Relaxed structures from a DFT study of Co on W's site beside an adatom of H in free-standing monolayer 2H-WSe2

They can include metastable forms and reference structures, such as a clean host or a free molecule. Learned potentials proposed many of the starting structures, and made any amorphous part.

A slab (CoHSe72W35, net moment 2 μB), relaxed in HSE06:
109
Lattice="19.7233 0 0 -9.8616 17.0809 0 0 0 19" pbc="T T F"
Se 3.304 1.907 7.171
Se 6.591 1.897 7.202
Se 9.871 1.896 7.229
Se -0.006 1.97 7.173
Se 8.224 4.748 7.221
Se 11.506 4.74 7.237
Se 14.787 4.732 7.243
Se -1.658 4.775 7.201
Se 1.652 4.796 7.175
Se 4.939 4.759 7.202
Se -3.294 7.595 7.226
Se -0.001 7.61 7.216
Se 3.293 7.611 7.217
Se 6.578 7.6 7.229
Se 9.858 7.595 7.237
Se 13.144 7.589 7.233
Se -4.932 10.431 7.226
Se -1.64 10.441 7.223
Se 11.491 10.44 7.244
Se 1.65 10.451 7.232
Se -6.555 13.258 7.202
Se -3.272 13.275 7.216
Se 0.014 13.285 7.233
Se -8.158 16.09 7.174
Se -4.882 16.113 7.175
Se -1.624 16.127 7.217
Se 16.422 1.848 7.292
Se 13.15 1.885 7.262
Se 4.934 10.45 7.25
Se 8.208 10.446 7.262
Se 3.306 13.296 7.277
Se 6.578 13.306 7.301
Se 9.812 13.297 7.293
Se 1.655 16.128 7.25
Se 4.951 16.124 7.301
Se 8.403 16.238 7.655
Co 0.477 0.275 8.683
W 4.936 2.85 8.848
W 1.65 2.902 8.816
W -6.524 17.059 8.816
W 9.859 0 8.894
W 8.218 2.846 8.878
W 11.498 2.846 8.904
W 14.782 2.85 8.926
W -1.679 2.906 8.876
W -3.287 5.701 8.89
W 0.004 5.703 8.864
W 3.288 5.704 8.864
W 6.574 5.694 8.878
W 9.86 5.692 8.892
W 13.146 5.695 8.898
W -1.646 8.545 8.883
W 1.645 8.546 8.883
W 4.929 8.537 8.894
W 8.214 8.535 8.905
W 11.505 8.537 8.898
W 14.79 8.539 8.891
W -6.568 11.384 8.891
W -3.285 11.383 8.884
W -0.001 11.387 8.893
W 3.282 11.38 8.915
W 6.56 11.378 8.936
W 9.859 11.377 8.926
W -8.183 14.173 8.876
W -4.92 14.233 8.865
W -1.638 14.232 8.883
W 1.635 14.233 8.915
W -3.278 17.076 8.865
W 3.272 17.072 8.936
W 16.339 0.001 9.039
W 8.17 14.149 9.04
W 4.929 14.233 8.971
Se -0.002 1.832 10.391
Se -8.276 16.163 10.391
Se 3.275 1.891 10.478
Se 6.562 1.897 10.524
Se 1.646 4.743 10.523
Se 4.923 4.734 10.524
Se 8.21 4.74 10.544
Se 0.001 7.59 10.537
Se 3.281 7.582 10.543
Se -1.647 10.436 10.55
Se -3.287 13.286 10.537
Se -4.931 16.135 10.523
Se -1.655 16.131 10.544
Se 9.845 1.9 10.555
Se 13.127 1.908 10.583
Se 16.441 1.954 10.603
Se 11.499 4.749 10.559
Se -1.627 4.774 10.551
Se 14.79 4.765 10.565
Se -3.285 7.597 10.551
Se 6.567 7.576 10.555
Se 9.862 7.583 10.559
Se 13.15 7.592 10.558
Se -4.924 10.437 10.551
Se 1.63 10.427 10.561
Se 4.911 10.409 10.578
Se 8.216 10.414 10.583
Se 11.521 10.426 10.566
Se -6.541 13.285 10.552
Se -0.016 13.279 10.561
Se 3.254 13.266 10.591
Se 9.913 13.261 10.603
Se 1.608 16.13 10.578
Se 6.517 13.212 10.661
Se 4.839 16.119 10.66
Se 8.142 16.088 10.764
H 7.246 15.572 11.829

A slab (CoHSe72W35, charge -1, net moment 1 μB), relaxed in HSE06:
109
Lattice="19.7233 0 0 -9.8616 17.0809 0 0 0 19" pbc="T T F"
Se 3.299 1.903 7.196
Se 6.588 1.894 7.225
Se 9.876 1.892 7.25
Se 0.002 2.027 7.168
Se 8.227 4.743 7.241
Se -1.653 4.796 7.217
Se 1.66 4.822 7.188
Se 4.939 4.76 7.219
Se -3.291 7.605 7.245
Se 0.002 7.627 7.232
Se 3.298 7.624 7.233
Se 6.579 7.597 7.248
Se -4.932 10.437 7.247
Se -1.639 10.452 7.244
Se -6.576 13.266 7.231
Se -3.281 13.282 7.244
Se -8.209 16.093 7.228
Se -4.9 16.115 7.198
Se -1.627 16.128 7.241
Se 16.442 1.844 7.307
Se 13.162 1.881 7.281
Se 11.514 4.735 7.257
Se 14.797 4.729 7.262
Se 9.864 7.587 7.255
Se 13.152 7.585 7.254
Se 8.207 10.432 7.283
Se 11.5 10.43 7.271
Se 1.654 10.461 7.252
Se 4.938 10.456 7.265
Se 9.814 13.25 7.293
Se 0.016 13.292 7.254
Se 3.317 13.3 7.298
Se 6.604 13.312 7.329
Se 1.664 16.129 7.273
Se 4.969 16.123 7.319
Se 8.466 16.254 7.706
Co 0.49 0.372 8.699
W 1.653 2.933 8.831
W -6.537 17.054 8.843
W 9.862 -0.001 8.915
W 8.221 2.842 8.898
W 11.507 2.841 8.923
W 14.796 2.845 8.941
W -1.669 2.926 8.886
W 4.933 2.852 8.866
W -3.281 5.71 8.908
W 0.011 5.724 8.88
W 3.294 5.719 8.881
W 6.575 5.69 8.896
W 9.865 5.687 8.911
W 13.156 5.69 8.917
W -4.929 8.544 8.912
W 4.932 8.545 8.911
W 8.218 8.522 8.923
W 11.511 8.523 8.918
W -1.642 8.555 8.902
W 1.648 8.557 8.901
W -6.559 11.388 8.916
W -3.286 11.385 8.906
W 0.001 11.395 8.913
W 3.289 11.383 8.933
W 9.858 11.359 8.949
W 11.482 14.122 8.909
W -4.932 14.242 8.89
W -1.638 14.234 8.906
W 1.643 14.233 8.935
W -3.287 17.073 8.886
W 6.558 11.375 8.953
W 4.941 14.236 8.99
W 3.287 17.072 8.955
W 8.237 14.123 9.058
W 6.51 17.069 9.05
Se 0.01 1.891 10.421
Se -8.336 16.178 10.382
Se 3.268 1.894 10.494
Se 6.558 1.897 10.541
Se 4.923 4.736 10.541
Se 1.653 4.768 10.541
Se -4.947 16.138 10.549
Se 9.851 1.897 10.573
Se 13.142 1.906 10.6
Se 16.465 1.949 10.61
Se 8.212 4.736 10.561
Se 11.507 4.743 10.576
Se -1.62 4.789 10.564
Se 14.802 4.759 10.581
Se -3.28 7.604 10.569
Se 0.006 7.604 10.555
Se 3.286 7.593 10.561
Se 6.567 7.572 10.571
Se 9.866 7.575 10.579
Se 13.158 7.586 10.577
Se -4.923 10.44 10.575
Se -1.644 10.445 10.57
Se 1.635 10.436 10.578
Se 4.916 10.414 10.598
Se 8.211 10.4 10.601
Se 11.529 10.412 10.583
Se -6.558 13.292 10.577
Se -3.294 13.292 10.556
Se -0.012 13.285 10.581
Se 3.269 13.27 10.608
Se -1.657 16.134 10.563
Se 1.619 16.131 10.595
Se 6.544 13.216 10.668
Se 9.916 13.207 10.652
Se 4.865 16.12 10.676
Se 8.19 16.077 10.767
H 7.29 15.563 11.832

A slab (CoHSe72W35, charge -2), relaxed in HSE06:
109
Lattice="19.7233 0 0 -9.8616 17.0809 0 0 0 19" pbc="T T F"
Se 3.284 1.896 7.192
Se 6.582 1.889 7.22
Se 9.866 1.892 7.248
Se -0.034 1.984 7.196
Se 8.218 4.744 7.241
Se -1.663 4.779 7.217
Se 1.645 4.805 7.185
Se 4.927 4.755 7.22
Se -3.292 7.601 7.246
Se -0.002 7.615 7.237
Se 3.291 7.618 7.236
Se 6.572 7.599 7.248
Se -4.926 10.43 7.246
Se -1.634 10.445 7.244
Se -6.555 13.25 7.218
Se -3.269 13.272 7.238
Se -8.161 16.058 7.197
Se -4.879 16.103 7.186
Se -1.619 16.122 7.236
Se 13.142 1.884 7.283
Se 16.392 1.866 7.289
Se 11.504 4.739 7.256
Se 14.786 4.741 7.268
Se 9.857 7.592 7.257
Se 13.146 7.59 7.255
Se 8.203 10.439 7.284
Se 11.499 10.435 7.269
Se 1.656 10.458 7.252
Se 4.938 10.46 7.268
Se 0.022 13.287 7.252
Se 3.323 13.306 7.3
Se 6.607 13.326 7.324
Se 9.813 13.262 7.29
Se 1.665 16.127 7.268
Se 4.982 16.14 7.323
Se 8.505 16.297 7.722
Co 0.573 0.331 8.683
W 1.633 2.923 8.828
W -6.515 17.034 8.829
W 4.923 2.843 8.86
W 8.21 2.84 8.894
W 11.49 2.846 8.922
W 14.774 2.852 8.943
W 17.972 2.915 8.893
W -3.277 5.715 8.911
W 0.005 5.707 8.881
W 3.278 5.71 8.88
W 6.565 5.69 8.894
W 9.855 5.69 8.91
W 13.141 5.698 8.917
W -4.928 8.542 8.912
W 4.928 8.545 8.911
W 8.21 8.527 8.922
W 11.505 8.531 8.918
W -1.646 8.551 8.904
W 1.645 8.554 8.901
W -6.551 11.385 8.912
W -3.279 11.38 8.904
W 0.005 11.391 8.912
W 3.288 11.386 8.933
W 9.857 11.368 8.944
W 11.511 14.106 8.894
W -4.918 14.232 8.882
W -1.631 14.229 8.902
W 1.643 14.236 8.933
W -3.278 17.065 8.88
W 0.002 17.076 8.912
W 16.367 0.057 9.048
W 6.558 11.39 8.952
W 8.233 14.145 9.049
W 4.95 14.245 8.987
W 3.281 17.066 8.952
Se -0.022 1.824 10.377
Se -8.293 16.15 10.377
Se 3.255 1.88 10.481
Se 6.549 1.891 10.535
Se 1.639 4.745 10.542
Se 4.912 4.727 10.534
Se -4.933 16.128 10.543
Se 9.839 1.896 10.569
Se 13.12 1.905 10.596
Se 16.413 1.975 10.635
Se 8.201 4.735 10.557
Se 11.495 4.747 10.576
Se -1.629 4.773 10.571
Se 14.789 4.772 10.578
Se -3.281 7.603 10.573
Se 0.002 7.593 10.552
Se 3.28 7.586 10.559
Se 6.561 7.573 10.569
Se 9.858 7.58 10.576
Se 13.151 7.592 10.576
Se -4.918 10.437 10.573
Se -1.64 10.44 10.569
Se 1.637 10.434 10.579
Se 4.917 10.42 10.594
Se 8.21 10.41 10.597
Se 11.527 10.42 10.579
Se 9.917 13.226 10.636
Se -6.543 13.284 10.573
Se -3.285 13.286 10.553
Se -0.007 13.282 10.579
Se 3.275 13.278 10.603
Se -1.652 16.129 10.559
Se 1.621 16.13 10.594
Se 6.551 13.236 10.667
Se 4.877 16.137 10.667
Se 8.2 16.122 10.742
H 7.306 15.606 11.815

A slab (CoHSe72W35, charge +2), relaxed in rev-vdW-DF2:
109
Lattice="19.8263 0 0 -9.9132 17.1701 0 0 0 19" pbc="T T F"
Se 0.018 1.921 7.189
Se 3.334 1.925 7.158
Se 6.63 1.915 7.183
Se 9.925 1.912 7.203
Se 13.227 1.903 7.236
Se -1.654 4.766 7.195
Se 1.663 4.801 7.165
Se 4.973 4.784 7.183
Se 8.273 4.777 7.199
Se 11.57 4.768 7.213
Se 14.868 4.751 7.218
Se -3.311 7.623 7.205
Se -0.001 7.638 7.193
Se 3.313 7.641 7.197
Se 6.618 7.64 7.203
Se 9.914 7.637 7.213
Se 13.213 7.629 7.208
Se -4.966 10.491 7.205
Se -1.652 10.493 7.2
Se 1.658 10.499 7.208
Se 4.963 10.5 7.224
Se 8.261 10.504 7.236
Se 11.549 10.501 7.218
Se -6.613 13.355 7.195
Se -3.299 13.35 7.193
Se 0.008 13.357 7.208
Se 3.317 13.362 7.246
Se -8.239 16.225 7.189
Se -4.924 16.21 7.165
Se -1.639 16.219 7.197
Se 1.662 16.218 7.224
Se 16.523 1.847 7.263
Se 6.607 13.369 7.273
Se 9.861 13.386 7.263
Se 4.968 16.207 7.273
Se 8.363 16.276 7.541
Co 0.276 0.159 8.714
W 3.341 0.004 8.836
W 1.674 2.891 8.836
W 6.612 0.008 8.868
W 9.911 0.009 8.891
W 13.208 0.001 8.927
W -1.655 2.871 8.892
W 4.971 2.87 8.858
W 8.267 2.865 8.88
W 11.564 2.862 8.902
W 14.879 2.858 8.924
W 0.009 5.722 8.869
W 3.313 5.722 8.868
W 6.615 5.727 8.88
W 9.917 5.726 8.891
W 13.221 5.724 8.896
W 16.521 5.71 8.889
W -1.654 8.582 8.881
W 1.653 8.582 8.881
W 4.963 8.578 8.891
W 8.261 8.584 8.902
W 11.567 8.588 8.896
W 14.864 8.582 8.888
W -3.308 11.447 8.881
W -0.002 11.446 8.888
W 3.301 11.439 8.908
W 6.605 11.437 8.927
W 9.915 11.457 8.924
W 13.206 11.453 8.889
W -8.254 14.302 8.891
W -4.953 14.317 8.869
W -1.654 14.31 8.881
W 1.643 14.309 8.908
W 8.216 14.245 9.028
W 4.953 14.306 8.961
W 6.531 17.162 9.028
Se 0.02 1.818 10.434
Se -8.328 16.279 10.434
Se 3.311 1.912 10.526
Se 6.609 1.913 10.554
Se 9.903 1.913 10.578
Se 13.204 1.921 10.6
Se 16.534 1.937 10.633
Se -1.632 4.78 10.568
Se 1.659 4.765 10.551
Se 4.961 4.767 10.554
Se 8.261 4.77 10.568
Se 11.564 4.775 10.579
Se 14.871 4.782 10.588
Se -3.302 7.628 10.566
Se 0.001 7.626 10.56
Se 3.302 7.619 10.562
Se 6.609 7.62 10.578
Se 9.917 7.627 10.58
Se 13.22 7.633 10.579
Se -4.958 10.496 10.567
Se -1.658 10.489 10.566
Se 1.639 10.479 10.576
Se 4.941 10.464 10.592
Se 8.266 10.474 10.6
Se 11.577 10.487 10.588
Se 3.271 13.335 10.606
Se -6.589 13.367 10.568
Se -3.308 13.357 10.56
Se -0.018 13.35 10.576
Se 9.944 13.351 10.633
Se -4.956 16.224 10.551
Se -1.664 16.22 10.562
Se 1.62 16.217 10.591
Se 6.552 13.283 10.662
Se 4.866 16.203 10.663
Se 8.161 16.159 10.826
H 7.201 15.604 11.842

A slab (CoHSe72W35, charge +1, net moment 1 μB), relaxed in rev-vdW-DF2:
109
Lattice="19.8263 0 0 -9.9132 17.1701 0 0 0 19" pbc="T T F"
Se 0.028 2.003 7.148
Se 3.324 1.924 7.172
Se 6.624 1.909 7.199
Se 9.928 1.905 7.219
Se 14.877 4.746 7.23
Se -1.655 4.786 7.208
Se 1.671 4.837 7.165
Se 4.973 4.786 7.192
Se 8.274 4.769 7.213
Se 11.576 4.759 7.227
Se -3.31 7.633 7.217
Se 6.617 7.635 7.218
Se 9.917 7.626 7.227
Se 13.218 7.621 7.224
Se -0.002 7.657 7.201
Se 3.314 7.656 7.207
Se -4.969 10.493 7.222
Se -1.657 10.503 7.215
Se 1.657 10.509 7.222
Se 4.962 10.502 7.237
Se 11.553 10.487 7.239
Se -6.624 13.352 7.205
Se -3.311 13.357 7.216
Se 0.005 13.361 7.224
Se -8.29 16.225 7.234
Se -4.95 16.211 7.183
Se -1.647 16.218 7.215
Se 1.666 16.215 7.241
Se 16.539 1.838 7.273
Se 13.238 1.894 7.251
Se 8.255 10.487 7.252
Se 9.863 13.342 7.276
Se 3.321 13.364 7.263
Se 6.616 13.363 7.287
Se 4.987 16.201 7.292
Se 8.43 16.274 7.599
Co 0.297 0.328 8.723
W 1.664 2.933 8.834
W 3.316 0.002 8.852
W 6.597 0.003 8.883
W 9.91 0.003 8.906
W -1.626 2.876 8.889
W 4.965 2.874 8.867
W 8.267 2.859 8.892
W 11.571 2.856 8.915
W 14.893 2.854 8.933
W -3.305 5.722 8.901
W 0.016 5.745 8.875
W 3.317 5.737 8.876
W 6.614 5.721 8.891
W 9.92 5.716 8.904
W 13.228 5.714 8.909
W -1.654 8.592 8.894
W 1.652 8.593 8.892
W 4.961 8.582 8.903
W 8.262 8.57 8.916
W 11.57 8.572 8.912
W 14.867 8.582 8.903
W -3.313 11.449 8.897
W 3.302 11.44 8.923
W 6.599 11.43 8.943
W 9.909 11.426 8.942
W -0.005 11.452 8.903
W 13.21 11.453 8.908
W 11.55 14.243 8.911
W -4.973 14.32 8.888
W -1.658 14.312 8.897
W 1.645 14.309 8.924
W 3.303 17.164 8.941
W 8.233 14.2 9.05
W 4.961 14.299 8.977
W 6.565 17.15 9.033
Se -8.391 16.277 10.423
Se 0.044 1.883 10.464
Se 3.296 1.92 10.526
Se 6.6 1.912 10.562
Se 9.906 1.909 10.589
Se 13.218 1.916 10.609
Se 16.559 1.93 10.629
Se -1.626 4.788 10.566
Se 1.665 4.793 10.559
Se 4.958 4.767 10.563
Se 8.261 4.763 10.578
Se 11.569 4.766 10.591
Se 14.881 4.775 10.598
Se -3.299 7.634 10.581
Se 0.001 7.639 10.571
Se 3.302 7.629 10.573
Se 6.605 7.613 10.588
Se 9.919 7.615 10.593
Se 13.226 7.622 10.591
Se -4.959 10.494 10.584
Se -1.661 10.496 10.58
Se 1.638 10.486 10.589
Se 4.939 10.462 10.607
Se 8.257 10.455 10.617
Se 11.582 10.469 10.601
Se 3.274 13.336 10.619
Se -6.599 13.365 10.595
Se -3.318 13.363 10.572
Se -0.02 13.354 10.591
Se -4.984 16.23 10.566
Se -1.672 16.222 10.576
Se 1.625 16.216 10.605
Se 6.555 13.271 10.686
Se 9.949 13.301 10.66
Se 4.89 16.202 10.669
Se 8.204 16.141 10.812
H 7.249 15.616 11.852

A slab (CoHSe72W35, net moment 2 μB), relaxed in rev-vdW-DF2:
109
Lattice="19.8263 0 0 -9.9132 17.1701 0 0 0 19" pbc="T T F"
Se 3.318 1.915 7.168
Se 6.625 1.908 7.192
Se 9.924 1.907 7.218
Se -0.002 1.96 7.183
Se -1.66 4.784 7.199
Se 1.659 4.816 7.166
Se 4.965 4.783 7.192
Se 8.269 4.774 7.212
Se 11.569 4.767 7.227
Se 14.867 4.757 7.235
Se -3.309 7.631 7.219
Se -0.001 7.646 7.208
Se 3.311 7.65 7.208
Se 6.614 7.641 7.218
Se 9.913 7.636 7.226
Se 13.215 7.63 7.224
Se -4.959 10.489 7.218
Se -1.648 10.495 7.214
Se 1.661 10.505 7.221
Se 4.963 10.507 7.237
Se 11.554 10.497 7.235
Se -6.601 13.34 7.199
Se -3.292 13.346 7.208
Se 0.015 13.356 7.221
Se -8.218 16.189 7.183
Se -4.913 16.199 7.166
Se -1.633 16.213 7.208
Se 1.668 16.215 7.237
Se 13.222 1.898 7.25
Se 16.505 1.863 7.271
Se 8.255 10.501 7.25
Se 3.327 13.368 7.263
Se 6.621 13.382 7.285
Se 9.866 13.362 7.27
Se 4.987 16.213 7.285
Se 8.449 16.325 7.612
Co 0.436 0.252 8.707
W 1.653 2.916 8.833
W -6.562 17.143 8.833
W 9.913 0.001 8.902
W 4.963 2.866 8.859
W 8.262 2.861 8.888
W 11.56 2.862 8.913
W 14.865 2.863 8.935
W 18.129 2.9 8.895
W -3.299 5.725 8.903
W 0.008 5.729 8.877
W 3.305 5.73 8.875
W 6.609 5.725 8.888
W 9.914 5.724 8.902
W 13.217 5.725 8.909
W -4.957 8.585 8.902
W -1.653 8.588 8.894
W 1.654 8.591 8.892
W 4.958 8.585 8.902
W 8.259 8.58 8.913
W 11.567 8.583 8.909
W -3.302 11.444 8.894
W 0.001 11.448 8.901
W 3.303 11.442 8.921
W 6.599 11.444 8.94
W 9.912 11.442 8.935
W -6.604 11.45 8.903
W 11.575 14.25 8.895
W -4.948 14.313 8.877
W -1.646 14.307 8.892
W 1.648 14.31 8.921
W -3.299 17.167 8.875
W 3.297 17.163 8.94
W 16.445 0.017 9.036
W 8.238 14.233 9.036
W 4.963 14.312 8.974
Se 0.007 1.832 10.43
Se -8.323 16.261 10.43
Se 3.293 1.901 10.51
Se 6.597 1.908 10.554
Se 9.899 1.909 10.583
Se 13.199 1.917 10.61
Se 16.521 1.958 10.641
Se -1.631 4.788 10.582
Se 1.655 4.767 10.558
Se 4.951 4.76 10.555
Se 8.254 4.766 10.572
Se 11.561 4.774 10.589
Se 14.869 4.788 10.596
Se -3.3 7.635 10.581
Se 0.003 7.63 10.567
Se 3.3 7.622 10.571
Se 6.603 7.618 10.583
Se 9.914 7.625 10.589
Se 13.221 7.633 10.588
Se -4.951 10.495 10.581
Se -1.654 10.492 10.578
Se 1.642 10.484 10.588
Se 4.943 10.469 10.603
Se 8.26 10.472 10.61
Se 11.581 10.483 10.595
Se 3.28 13.341 10.615
Se 9.956 13.329 10.642
Se -6.582 13.363 10.582
Se -3.304 13.357 10.567
Se -0.012 13.351 10.588
Se -4.957 16.22 10.558
Se -1.662 16.217 10.571
Se 1.625 16.216 10.603
Se 6.567 13.295 10.676
Se 4.884 16.21 10.677
Se 8.214 16.189 10.779
H 7.281 15.65 11.834

A slab (CoHSe72W35, charge -1, net moment 1 μB), relaxed in rev-vdW-DF2:
109
Lattice="19.8263 0 0 -9.9132 17.1701 0 0 0 19" pbc="T T F"
Se 3.306 1.912 7.181
Se 6.618 1.901 7.206
Se 9.925 1.901 7.231
Se -0.003 2.025 7.154
Se -1.661 4.804 7.206
Se 1.663 4.846 7.166
Se 4.961 4.782 7.2
Se 8.268 4.767 7.223
Se 11.572 4.759 7.239
Se 14.873 4.753 7.246
Se -3.309 7.638 7.229
Se 6.611 7.636 7.229
Se 9.914 7.627 7.238
Se 13.219 7.624 7.237
Se -0.002 7.663 7.215
Se 3.312 7.662 7.215
Se -4.961 10.49 7.231
Se -1.65 10.504 7.226
Se 1.661 10.515 7.233
Se 4.964 10.512 7.246
Se -6.61 13.337 7.206
Se -3.3 13.349 7.226
Se 0.015 13.36 7.235
Se -8.255 16.175 7.221
Se -4.929 16.197 7.178
Se -1.638 16.211 7.223
Se 13.229 1.892 7.263
Se 16.519 1.857 7.28
Se 8.249 10.487 7.263
Se 11.557 10.485 7.253
Se 9.864 13.321 7.272
Se 3.334 13.37 7.278
Se 6.638 13.384 7.304
Se 1.674 16.213 7.252
Se 5.004 16.211 7.301
Se 8.526 16.343 7.68
Co 0.501 0.388 8.714
W 1.642 2.953 8.832
W -6.578 17.13 8.845
W 4.955 2.865 8.866
W 8.26 2.854 8.898
W 11.565 2.855 8.924
W 14.874 2.858 8.944
W 18.134 2.92 8.896
W -3.298 5.733 8.913
W 0.012 5.749 8.882
W 3.307 5.745 8.881
W 6.605 5.719 8.896
W 9.914 5.716 8.912
W 13.222 5.719 8.919
W -4.955 8.585 8.915
W -1.653 8.597 8.905
W 1.654 8.6 8.902
W 4.957 8.589 8.912
W 8.258 8.568 8.924
W 11.569 8.569 8.921
W -3.305 11.444 8.908
W 3.305 11.444 8.933
W 9.905 11.42 8.95
W -6.598 11.452 8.918
W 0 11.453 8.914
W 11.548 14.187 8.912
W -4.962 14.314 8.892
W -1.648 14.308 8.906
W 1.651 14.308 8.935
W -3.308 17.161 8.888
W 0.001 17.167 8.915
W 16.473 0.008 9.044
W 6.594 11.439 8.952
W 4.971 14.31 8.988
W 3.307 17.158 8.953
W 8.275 14.207 9.052
Se 0.017 1.889 10.449
Se -8.381 16.254 10.401
Se 3.276 1.903 10.509
Se 6.588 1.905 10.562
Se 9.899 1.905 10.593
Se 13.208 1.913 10.619
Se 16.539 1.955 10.642
Se -1.628 4.802 10.587
Se 1.658 4.791 10.566
Se 4.945 4.758 10.561
Se 8.252 4.759 10.58
Se 11.564 4.767 10.597
Se 14.876 4.782 10.604
Se -3.298 7.639 10.592
Se 0.003 7.642 10.577
Se 3.301 7.631 10.58
Se 6.599 7.611 10.591
Se 9.914 7.615 10.6
Se 13.225 7.625 10.599
Se -4.952 10.493 10.596
Se -1.654 10.498 10.591
Se 1.643 10.49 10.599
Se 4.942 10.471 10.616
Se 8.252 10.455 10.622
Se 11.585 10.468 10.604
Se 3.287 13.342 10.627
Se -6.59 13.36 10.605
Se -3.311 13.36 10.577
Se -0.012 13.354 10.601
Se -4.976 16.221 10.573
Se -1.667 16.217 10.583
Se 1.631 16.215 10.614
Se 6.581 13.291 10.687
Se 9.958 13.281 10.672
Se 4.904 16.211 10.686
Se 8.253 16.181 10.777
H 7.325 15.655 11.846

A slab (CoHSe72W35, charge -2), relaxed in rev-vdW-DF2:
109
Lattice="19.8263 0 0 -9.9132 17.1701 0 0 0 19" pbc="T T F"
Se 3.299 1.905 7.169
Se 6.616 1.899 7.195
Se 9.92 1.902 7.224
Se -0.036 1.994 7.176
Se -1.667 4.805 7.186
Se 1.653 4.833 7.156
Se 4.953 4.78 7.195
Se 8.262 4.77 7.217
Se 11.566 4.765 7.233
Se 14.867 4.763 7.245
Se -3.308 7.638 7.223
Se 6.607 7.64 7.224
Se 9.91 7.635 7.233
Se 13.217 7.631 7.232
Se -0.001 7.656 7.214
Se 3.309 7.659 7.211
Se -4.952 10.487 7.223
Se -1.641 10.499 7.219
Se 1.665 10.513 7.226
Se 4.966 10.517 7.244
Se 11.558 10.493 7.245
Se -6.586 13.324 7.186
Se -3.284 13.341 7.214
Se 0.024 13.356 7.226
Se -8.204 16.142 7.177
Se -4.901 16.185 7.156
Se -1.625 16.206 7.211
Se 1.678 16.212 7.243
Se 13.215 1.895 7.258
Se 16.483 1.874 7.266
Se 8.249 10.497 7.258
Se 9.864 13.338 7.266
Se 3.341 13.376 7.275
Se 6.642 13.4 7.296
Se 5.012 16.222 7.296
Se 8.561 16.389 7.71
Co 0.617 0.356 8.692
W 1.63 2.945 8.821
W -6.548 17.109 8.821
W 4.949 2.857 8.854
W 8.254 2.854 8.888
W 11.553 2.86 8.917
W 14.854 2.864 8.94
W 18.066 2.94 8.891
W -3.288 5.74 8.908
W 0.005 5.735 8.876
W 3.295 5.74 8.874
W 6.599 5.721 8.888
W 9.909 5.721 8.905
W 13.212 5.728 8.913
W -4.952 8.587 8.908
W -1.653 8.597 8.899
W 1.656 8.6 8.896
W 4.954 8.591 8.906
W 8.253 8.575 8.917
W 11.567 8.578 8.913
W -3.295 11.44 8.899
W 3.306 11.447 8.928
W 9.907 11.432 8.94
W -6.586 11.453 8.908
W 0.007 11.45 8.907
W 6.595 11.455 8.947
W 11.58 14.175 8.891
W -4.944 14.306 8.876
W -1.638 14.304 8.896
W 1.653 14.31 8.927
W -3.295 17.153 8.874
W 0.004 17.165 8.906
W 3.304 17.154 8.947
W 16.454 0.051 9.044
W 8.271 14.225 9.044
W 4.978 14.321 8.982
Se -0.023 1.835 10.388
Se -8.336 16.233 10.388
Se 3.271 1.888 10.491
Se 6.583 1.9 10.548
Se 4.937 4.751 10.548
Se 9.892 1.905 10.583
Se 13.191 1.915 10.612
Se -1.632 4.801 10.595
Se 1.648 4.771 10.559
Se 8.245 4.76 10.57
Se 11.557 4.772 10.59
Se 14.868 4.795 10.594
Se -3.297 7.641 10.588
Se 0.004 7.634 10.566
Se 3.298 7.626 10.573
Se 6.596 7.614 10.583
Se 9.911 7.623 10.59
Se 13.222 7.634 10.591
Se -4.944 10.494 10.588
Se -1.647 10.496 10.584
Se 1.646 10.489 10.593
Se 4.945 10.476 10.608
Se 8.254 10.467 10.612
Se 11.587 10.479 10.594
Se 3.293 13.348 10.618
Se -6.571 13.357 10.595
Se -3.3 13.356 10.566
Se -0.006 13.351 10.593
Se -4.957 16.212 10.56
Se -1.659 16.213 10.573
Se 1.632 16.215 10.608
Se 16.502 1.98 10.652
Se 6.586 13.307 10.685
Se 9.965 13.301 10.652
Se 4.904 16.22 10.685
Se 8.262 16.217 10.75
H 7.357 15.694 11.844
